Calculated properties

crystal; symmetry; system; theory; remark; result
Ga4In2As5Sb; C2; neutral vacant Ga site (next to 3 As and 1 Sb), 24-atom cell, from the pure elements; r2SCAN+D3(BJ); doubtful: it includes the strain energy of another functional's geometry; formation energy E_f 2.90 eV
(0 0 1)-oriented In4Ni3 surface; C2/m; 14.7 Å film; PBEsol; -; density of states within about 0.2 eV of the Fermi energy 0.579 states/eV per atom
SnMnLi2Se4; I-4; Cr substitutional on Mn, 1 in 4; BEEF-vdW; -; theoretical ε(lowest unoccupied) − ε(highest occupied) 0.147 eV
(0 0 1)-oriented Sn2MoO6 surface; P4_2/mnm; 4.9 Å film; HISS; -; maximum local spin moment 0.162 μB